When the reaction Ru(dmpd)2 → C14H21Ru* + H* (by C-H scission; Ru(dmpd)2 = bis(2,4-dimethylpentadienyl)ruthenium) at a full inhibitor layer of bis(dimethylamino)dimethylsilane (bound by SiMe2(NMe2)2 → SiC6H17N2* + ½ H2; 1.9 per nm²), less one molecule per cell, on clean Ru(0001) surface (lateral cell area: 1.57 nm²) is calculated with r²SCAN+rVV10 (remark: a spectator ligand has slipped on or left its metal; an unconfirmed saddle; the inhibitors move aside, over an unknown barrier), the reacting C-H distance at the transition state is 1.45 Å, the reacting H-Ru distance at the transition state is 1.82 Å and the reacting C-Ru distance at the transition state is 2.13 Å.
We ran DFT (r2SCAN) on Y on Ga's site in zinc-blende GaAs [F-43m] and found that its net atomic charge of Y from Bader analysis, defect charge state 0 is 1.78 e.
When a stack of SiO2 on 3C-SiC(001) (interface-1) is calculated with HISS (remark: one small model of the interface; the same calculation in HSE06 missed its lab check), the valence band offset (VBM of 3C-SiC less that of amorphous SiO2) is 2.45 eV and the conduction band offset (CBM of amorphous SiO2 less that of 3C-SiC) is 3.34 eV.
We ran DD-r²SCAN on a molybdenum substitutional on hafnium in monoclinic HfO2 (ground-state configuration in each charge state) (remark: the supercell may bias an open shell's anisotropy; not checked against measurements) and found that its slope of the defect formation energy versus biaxial strain in the (001) plane (tensile positive) for charge state 0 is 42 meV/% and its strain coefficient of the formation energy for uniaxial stress along [100], tension positive, charge state q = 0 is 7 meV/%.
When the elementary step NiCl2* + SiH3* → NiCl* + SiH3Cl* on Ni/Si-terminated NiSi(111) is calculated with harmonic transition-state theory on r²SCAN+rVV10//rev-vdW-DF2 (remark: the same calculation in rev-vdW-DF2 missed its lab check on barriers; a lower minimum lies just before the saddle; further bonds break past the saddle), the log10 of the forward rate coefficient in s⁻¹ per surface site at 200 °C, for unit coverages of the reactants is 5.6, the log10 of the forward rate coefficient in s⁻¹ per surface site at 300 °C, for unit coverages of the reactants is 7.1 and the log10 of the forward rate coefficient in s⁻¹ per surface site at 400 °C, for unit coverages of the reactants is 8.2.
We ran r²SCAN+rVV10 on O3 adsorbed on bare W(110) (coverage 0.88 per nm², reacted: split into 3 × O (on W), 2 O-O bonds opened) and found that its length of the shortest adsorbate-to-surface O-W bond is 2.03 Å.
We ran DD-PBE0 on HSE06 geometries on a nitrogen substitutional on oxygen adjacent to an interstitial hydrogen atom in quartz (SiO2) [P3221, no. 154] (charge -1, spin 1/2, about C1 symmetry, nucleus: O with 2 Si at 1.60 to 1.69 Å, 2.87 Å from the atom with the most spin) (remark: this charge is never the stable one) and found that its ¹⁷O isotropic hyperfine coupling constant is -119 MHz, its anisotropic part b of the ¹⁷O hyperfine interaction (A∥ = a_iso + 2b) is -13.5 MHz, its C_Q(¹⁷O) is -4.76 MHz and its net unpaired spin inside the atomic Voronoi polyhedron is 0.100 electrons.
When an interstitial iron atom adjacent to an interstitial hydrogen atom in diamond cubic Si [Fd-3m, no. 227] (charge +1, Cs symmetry, local vibrational mode: the highest of 2, mainly a stretch of Si-H) is calculated with DFT (r2SCAN) (remark: the neighbours' giving way would lower it by roughly 3%), the v = 0 → 1 transition wavenumber in this mode's one-dimensional anharmonic potential is 1323 cm^-1, the anharmonic first-overtone frequency is 2569 cm^-1, the anharmonic fundamental frequency with H replaced by D is 963 cm^-1, the ν(H)/ν(D) (anharmonic) is 1.374 and the (ν_anh − ν_harm)/ν_harm is -5.5 %.
When Ge(100) slab with Br surface coverage of 4.7 atoms per square nanometre, built from the bare p(2×2) surface with buckled dimers (lateral cell area of 1.28 nm²) is calculated with HSE06//r²SCAN+rVV10 (remark: r2SCAN+rVV10 missed its lab check on level shifts), the valence band edge of the top half of the slab, referenced to the vacuum level is -6.18 eV and the LUMO level of the upper half of the slab relative to vacuum is -5.19 eV.
When gold as a solute on the (111) face of Ni [Fm-3m, no. 225] (unreconstructed (557) slab with close-packed, square-faceted ledges and 12.0 Å terraces, Au as a ledge adatom, 1 per 7.3 Å of ledge) is calculated with r²SCAN+rVV10 on rescaled PBEsol geometries, the magnetic moment on the Au atom is 0.0 Bohr magnetons.
We ran B3LYP-D4/C-PCM with 12 explicit outer waters on aqueous [Cu(C3H4N2)(OH)(H2O)3]⁺ (square pyramidal, doublet, ligand bound by 1 ring N, protonated at ring N; ligand, in any protonation state: pyrazole) and found that its mean copper–ring nitrogen bond length is 2.002 Å, its d_avg(Cu–OH) is 1.944 Å, its d_avg(Cu–OH₂) is 2.137 Å, its count of donated hydrogen bonds to outer-sphere water is 7 and its number of HOH···solute hydrogen bonds from the outer waters is 3.
We ran DFT (r2SCAN) on H diffusion along the Σ11 (113)[1-10] symmetric tilt grain boundary in fcc Rh (remark: this method missed its lab check) and found that its substitutional hydrogen energy relative to the most stable hydrogen state there is 1.26 eV and its relative energy of interstitial H, referenced to the most stable H state there is 0.00 eV.